DFT results

We ran GGA-PBE on a (001)-oriented AlCu surface (Pmmn) (d_slab = 10.3 Å) and found that its density of states within about 0.2 eV of the Fermi energy is 0.357 states/eV per atom. We ran PET-MAD-S 1.6 (machine-learned potential) on a tantalum-on-titanium substitution (TaTi) in TiAs (titanium arsenide) (P6_3/mmc) (1 out of 16) and found that its ΔE_sub is 1.3 eV. We ran EAM (force field) on Fe5Ni (Cmmm) (remark: without LO-TO splitting) and found that its highest optical phonon frequency at Γ is 402 cm^-1. We ran PBE+D3(BJ) on Ta2Mo2SSe7 (P3m1) and found that its density of states within about 0.4 eV of the Fermi energy is 0.367 states/eV per atom. We ran GGA-PBE on Mg6Zn6S5ClSe6 (Cm) (far pair) and found that its shortest Cl···Cl pair distance d_min is 6.664 Å. We ran TPSS on the (100) surface of GeSiO4 (Cmmm) (12.3 Å film) and found that its VBM depth below vacuum is 8.1 eV. We ran PET-OMat-S+D3(BJ) (machine-learned potential) on a nanosheet of Sn3GeS4Se4 (P3m1) (1 layer thick) and found that its ΔEf is -0.3 eV atom⁻¹. We ran GGA-PBEsol on neutral phosphorus on the gallium site (PGa) (site 3 of 3) in AlGa3B2P6 (Pm) (supercell of 24 atoms) (remark: doubtful) and found that its total magnetization of the cell is 0.148 μ_B and its maximum local spin moment is 0.024 μ_B. When an oxygen-on-nitrogen substitution (ON) in CdZrN2 (R-3m) (1 out of 14) is calculated with GGA-PBEsol, the a is 3.297 Å, the lattice constant c is 16.25 Å, the mean dopant–neighbour distance over the 6 closest atoms is 2.411 Å and the lattice volume change on a per-atom basis is 0.511 %. We ran GGA-PBE on a (001) thin film of Fe4Ni (about 7 Å thick, with manganese in place of the outermost iron) and found that its WF is 3.7 eV. We ran GGA-PBEsol on Pb4SnSe4Te (R3m) and found that its ΔEf is -0.5 eV atom⁻¹. We ran GGA-PBE on orthorhombic platinum monogermanide and found that its density of states within about 0.2 eV of the Fermi energy is 0.270 states/eV per atom. We ran GGA-PBEsol on TaNb3N4 (Imm2) and found that its lowest zone-center optical phonon frequency (negative if imaginary) is 155.0 cm^-1. When Sn3PbS4 (Pm-3m) is calculated with PET-OMAD-S (machine-learned potential), the Γ-point frequency of the computational cell's topmost phonon branch is 148.6 cm^-1. We ran CHGNet 0.3.0 (machine-learned potential) on VNbO4 (P-42_1m) (remark: without LO-TO splitting) and found that its highest optical phonon frequency at Γ is 728 cm^-1. We ran r²SCAN on Al5BN6 (R3) and found that its a is 5.234 Å and its lattice constant c is 14.52 Å.